Computed values

PbSnO3 in C2/c, N substituting for O (site 1 of 3), 1 in 24 by HSE06 => computed energy gap between occupied and unoccupied states 1.486 eV, net spin magnetic moment per cell 1 μ_B, maximum atom-resolved spin moment 0.655 μ_B
orthorhombic C2 Si1 Zr4 in Cmcm by AM05 => computed energy gap 0.00 eV